First-principles data

According to optB88-vdW, tetragonal Cr$_7$V (I4/mmm) (remark: doubtful: it includes the strain energy of another functional's geometry) has a formation energy of -0.03 eV per atom.
According to DFT (r2SCAN), A15 IrTi$_3$ (+1% [001] uniaxial strain) has a density of states within about 0.2 eV of the Fermi level of 1.242 states/eV per atom, an energy relative to the unstrained cell of 0.054 meV/atom and a uniaxial stress, positive in tension of 0.299 GPa.